DFT results

We ran HSE06 on LaSc3O6 (R3) and found that its theoretical maximum bandgap in the neighbourhood of the Fermi energy is 6.062 eV and its theoretical HOMO-LUMO gap is 6.062 eV.

We ran PBEsol on a zinc-for-copper substitution (Zn_{Cu}) in tetragonal copper aluminum diselenide (P42/m) (1 in 8) (remark: doubtful: the cell's symmetry or starting geometry may have kept it from a lower structure) and found that its energy of substitution is 0.96 eV.

When Ba4PI5 (C2/m) is calculated with MGGAC (remark: doubtful), the electron band mass is 0.57 m_e.

When a (0001)-oriented surface of trigonal OSc6Sn2 (P-3m1) (20.4 Å film) is calculated with MACE-MPA-0 (machine-learned potential), the surface formation energy is 1.12 J m⁻².

We ran PBEsol on orthorhombic ordered Nb0.75Ta0.25W1.5Mo0.5 (Immm) and found that its B0 is 272 GPa.

We ran rev-vdW-DF2 on a neutral cobalt vacancy (V_{Co}) (14-fold site) in tetragonal Al6Co2Ni3Ru (I4mm) (24-atom cell) and found that its average DOS within approximately ±0.4 eV of the Fermi level is 0.490 states/eV per atom, its total spin moment per cell is 0.004 Bohr magnetons and its maximum local spin moment is 0.003 Bohr magnetons.

When a (100)-oriented surface of tetragonal In4SnTe5 (I4/mmm) (8.8 Å film) is calculated with PBEsol, the theoretical band gap is 0.00 eV.

We ran MACE-MPA-0 (machine-learned potential) on orthorhombic NOZn2Zr4 (Amm2) and found that its volume per atom is 15.8 Å3/atom.

When Ta substituting for Hf in HfPd4Al3 (R-3m) (1 in 4) is calculated with r2SCAN, the average DOS within approximately ±0.4 eV of the Fermi level is 0.436 states/eV per atom.

We ran r2SCAN on orthorhombic AuB4Pt3 (C222) and found that its average DOS within approximately ±0.4 eV of the Fermi level is 0.274 states/eV per atom.

We ran HSE12s+SOC on Zr2NiSi3 (Fmmm) and found that its average DOS within approximately ±0.4 eV of the Fermi level is 0.207 states/eV per atom.

When a sulfur-for-bromine substitution (S_{Br}) in tetragonal BrH2ISr2 (P4mm) (1 in 4) is calculated with TM, the total spin moment per cell is 1 Bohr magnetons and the maximum local spin moment is 0.427 Bohr magnetons.